Simulation summary

BaAu4Al4 in I4/m by r²SCAN => bulk modulus B_0 90 GPa
Li2SrOsCl8 in P-1 by r2SCAN+rVV10 => electron effective mass along an axis tilted 6 degrees from [110] 20 m_0
La3Pd2Au3 in Cmcm by r²SCAN => average volume per atom 24.1 Å³/atom
Ca5V3O12Cl in P63/m by r2SCAN shifted to the HSE06 gap => direct-transition absorption onset at α = 1 × 10⁴ cm⁻¹ 5.42 eV, calculated absorption onset energy minus bandgap 0.04 eV, direct-transition absorption onset at α = 10 × 10⁴ cm⁻¹ 5.52 eV, 589 nm absorption coefficient due to k-conserving transitions 0.00 per μm, ideal PCE at 0.5 μm absorber thickness (direct transitions only) 0.0 %
C40 NbSi2 in P6422 by r²SCAN => real part of the dielectric function at 633 nm 21, imaginary relative permittivity (2nk) at 633 nm 17
K2ScPuO4 in P2/m by r2SCAN shifted to the HSE06 gap => calculated absorption onset energy minus bandgap 0.03 eV, direct-transition absorption onset at α = 10 × 10⁴ cm⁻¹ 3.03 eV, 589 nm absorption coefficient due to k-conserving transitions 0.00 per μm, ideal PCE at 0.5 μm absorber thickness (direct transitions only) 14.3 %
KNaAgSb in P21/m by r2SCAN+rVV10 => main component V_zz of the EFG tensor at K -1.12 ×10²¹ V/m², electric field gradient asymmetry η at the potassium nucleus 0.15, absolute value of the nuclear quadrupole coupling constant of potassium 1.63 MHz, highest zero-field quadrupole resonance frequency of the K nuclei 0.819 MHz, main component V_zz of the EFG tensor at Na 0.54 ×10²¹ V/m², electric field gradient asymmetry η at the sodium nucleus 0.49
C18H14O3 in P-1 by r2SCAN+rVV10 => average electron effective mass 2.70 m_0
HfNi4Pt in F-43m by r²SCAN => bulk modulus B_0 225 GPa
La2PtCu3Sn4 in P-4m2, 119Sn Mössbauer spectroscopy by r²SCAN => site-averaged isomer shift δ_IS (CaSnO3 or SnO2 reference) 1.81 mm/s
Pd7Cu2Zn2 in C2/m by r²SCAN => N(E_F) 0.40 per eV per atom
Sr2Ag3In in Cm by r²SCAN => lightness (L*) 84, a* -3, CIE 1976 b* coordinate 4, colour coordinate C* (CIELAB) 5
2-MnP4 in P-1 by r2SCAN shifted to the HSE06 gap => RI at 589 nm (vibration direction 43° from b) 4.12, refractive index n for 589 nm light polarised at 15° to the c axis 4.33, RI at 589 nm (vibration direction 53° from b) 4.59
Tl3Pu2TiTe6 in C2/m by r2SCAN+rVV10 shifted to the HSE06 gap => long-wavelength refractive index 3.24, ε_inf 10.5, n(589 nm) 3.32, long-wavelength refractive-index anisotropy 0.155, birefringence value (Δn) at λ = 589 nm 0.589, direct-transition absorption onset at α = 1 × 10⁴ cm⁻¹ 1.26 eV
Pu7SiCl12 in R-3 by r2SCAN+U => average volume per atom 32.5 Å³/atom
TiAl in Pmma by r²SCAN => ⟨q_Bader⟩(Ti) 0.73 e, ⟨q_Bader⟩(Al) -0.73 e
ordered Mg0.8Zn0.2Au in P4/mmm by r²SCAN => average volume per atom 17.1 Å³/atom
BaAg2GaS4 in I222 by r²SCAN => lightness (L*) 44, a* 6, CIE 1976 b* coordinate -8, colour coordinate C* (CIELAB) 10
TlReF6 in C2/m by r²SCAN => electron effective mass along an axis tilted 2 degrees from [101] 17 m_0, electron effective mass along an axis tilted 16 degrees from [10−1] 31 m_0, electron m* (∥ b) 33 m_0
KLi2AsO4 in I-42m by r²SCAN => ⟨q_Bader⟩(K) 0.83 e, ⟨q_Bader⟩(Li) 0.91 e, ⟨q_Bader⟩(As) 2.78 e, ⟨q_Bader⟩(O) -1.36 e
VNiAs in P-62m by r²SCAN => d ln M/d ln V 1.55, bulk modulus 156 GPa
V3S in P42/nbc by r²SCAN => 3d-projected local density of states at the Fermi level per eV per vanadium atom 0.77, 3p-projected local density of states at the Fermi level per eV per sulfur atom 0.050
K2LiInAs2 in Cmce by r2SCAN+rVV10 => absolute value of the nuclear quadrupole coupling constant of indium 18.1 MHz, highest zero-field quadrupole resonance frequency of the In nuclei 3.01 MHz
RhPt3Zn4 in P4/mmm by r²SCAN => C11 311 GPa, C12 107 GPa, C13 175 GPa, C33 250 GPa, C44 100 GPa, C66 18.4 GPa